Calculations on aluminum and niobium co-doped o-HfO₂ (Pbcn), dopant contents 6.25% Al and 6.25% Nb of cation sites (lattice-matched to the polar phase's (001) plane under 0% biaxial strain, own minimum-energy orientation, cation disorder from a single Hf₂₈Al₂Nb₂O₆₄ SQS) with HSE06 on r2SCAN+rVV10 geometries (remark: not checked against measurements) yield a highest filled level relative to the polar Pca21 film's (aligned at the anions) of -0.21 eV and a lowest empty level relative to the polar Pca21 film's (aligned at the anions) of 0.02 eV.
Calculations on HfO₂ + 6.25 at.% Er (cation basis), orthorhombic Pbca, antipolar, with 1.56% of O sites empty to balance the dopant charge (lattice-matched to the polar phase's (111) plane under -2% biaxial strain, own minimum-energy orientation, cation disorder from a single Hf₃₀Er₂O₆₃ SQS) with HSE06 on r2SCAN+rVV10 geometries (remark: not checked against measurements; 4f levels left out) yield a highest filled level relative to the polar Pca21 film's (aligned at the anions) of -0.16 eV and a lowest empty level relative to the polar Pca21 film's (aligned at the anions) of 0.43 eV.
Calculations on tetragonal (P42/nmc) Hf0.5Zr0.5O2 with Er on 6.25% of the cation sites and compensating vacancies on 1.56% of the O sites (clamped to the polar phase's (001) plane at 0% biaxial strain, in its own lowest orientation, one quasi-random Hf15Zr15Er2O63 cell) with HSE06 on r2SCAN+rVV10 geometries (remark: not checked against measurements; the tetragonal cell is distorted, and is tetragonal only on average; 4f levels left out) yield a highest filled level relative to the polar Pca21 film's (aligned at the anions) of -0.09 eV and a lowest empty level relative to the polar Pca21 film's (aligned at the anions) of 0.78 eV.
With HSE06 on r2SCAN+rVV10 geometries, we obtain for Mg-doped monoclinic HfO₂ (P21/c) with Mg on 3.12% of cation sites and charge-compensating vacancies on 1.56% of O sites (lattice-matched to the polar phase's (001) plane under +2% biaxial strain, own minimum-energy orientation, cation disorder from a single Hf₃₁MgO₆₃ SQS) (remark: not checked against measurements) a highest filled level relative to the polar Pca21 film's (aligned at the anions) of 0.09 eV and a lowest empty level relative to the polar Pca21 film's (aligned at the anions) of 0.35 eV.